According to DFT-HSE06, a tetragonal MgPt5Pd2(100) slab in I4/mmm, tetragonal (t_film = 9.7 Å) (remark: doubtful: it includes the strain energy of another functional's geometry) has a surface formation energy of 1.93 J m⁻².

At the DFT-PBEsol level, a tetragonal Ca3Pd2(101) slab in P4/mbm, tetragonal (t_film = 14.5 Å) shows a surface formation energy of 0.92 J m⁻².